{"compound": "germanium (100) surface in the 2×1 reconstruction with one hydrogen atom at each end of every dimer", "system": "etch step (*Ge)2(*GeH)Ge• + ClF3(g) → (*Ge)2(*GeH)GeF + ClF2(g) (the dangling bond taking F from ClF3), simulation box with 1.28 nm² in-plane area", "method": "r2SCAN+rVV10", "remark": "its k-points omit Γ, so the gap may be too wide", "calculated electronic gap of the starting thin slab model, counting surface states [eV]": 0.75}
{"compound": "a-Si2N2O (1.7 NH2 nm⁻², 3.4 OH nm⁻², 3.4 NH nm⁻²)", "system": "etch step (*NH)2(*O)SiF + HF(g) + NH3(g) → (*NH)2SiF2 + *OH + NH3(g) (HF breaking the Si-O back bond, with NH3 as the proton's relay), at the Si initially coordinated to one F (1.59 Å), one O (1.64 Å) and two N (1.69, 1.71 Å), cleavage of its 1.64 Å bond, 1.18 nm² surface cell", "method": "HSE06-D3(BJ)//r2SCAN+rVV10", "remark": "its edge-sharing tetrahedra may be unusually reactive; one patch of a glass that a learned potential made; one site of one small amorphous model; the surface is metastable, as it has a lower form", "calculated band gap E_g of the thin slab after reaction (surface states included, any gas-phase product removed) [eV]": 5.21, "highest occupied energy level of the slab relative to vacuum after the reaction step and removal of any gaseous product [eV]": -6.50, "lowest unoccupied orbital energy ε_LUMO of the slab relative to E_vac (post-step, any volatile product removed) [eV]": -1.29}
{"compound": "β-Si3N4(0001) (NH2: 6.0 nm⁻², NH: 6.0 nm⁻²)", "system": "etch step (*N)2SiF2 + H2O(g) + H2O(g) → (*N)SiF2(OH) + *NH + H2O(g) (H2O breaking the Si-N back bond, with a second H2O as the proton's relay; once the site has reacted with 1 HF; the site also has a dative bond to *NH2), simulation box with 1.50 nm² in-plane area", "method": "r2SCAN+rVV10", "calculated electronic gap of the starting thin slab model, counting surface states [eV]": 3.88}
{"compound": "α-cristobalite SiO2(101) with 4.9 single silanols per nm²", "system": "reaction O-La(C5H5)2* + H2O → O-La(C5H5)(OH)* + CpH (co-reactant's ligand exchange; following O-H* + LaCp3 → O-La(C5H5)2* + CpH; the grafted La is bonded to two O and two OH of the surface), 1.63 nm² cell", "method": "HSE06-D3(BJ)//r2SCAN+rVV10", "calculated E_gap (thin slab, incl. surface states, before reaction) [eV]": 4.66, "slab HOMO energy vs. vacuum before reaction [eV]": -6.08, "lowest unoccupied orbital energy of the unreacted slab on the vacuum scale [eV]": -1.42, "calculated energy gap of the thin slab including surface states at the reaction's saddle point [eV]": 4.74, "calculated band gap of the thin slab after the reaction step (surface states included, any gas-phase product removed) [eV]": 4.90, "highest occupied level of the slab relative to the vacuum level after the reaction and removal of any gaseous product [eV]": -6.17}
{"compound": "(NH2 + H)/Si(100)-(2×1) (one pair on each dimer, every NH2 on the same side of the row)", "system": "etch step (*Si)2(*SiH)Si(NH2) + H2O(g) + H2O(g) → (*Si)2Si(NH2)(OH) + *SiH2 + H2O(g) (H2O breaking the Si-Si dimer bond, with a second H2O as the proton's relay), simulation box with 1.18 nm² in-plane area", "method": "HSE06-D3(BJ)//r2SCAN+rVV10", "remark": "its k-points omit Γ, so the gap may be too wide; the saddle may be that of another motion", "calculated E_gap (thin slab, incl. surface states, TS) [eV]": 1.76}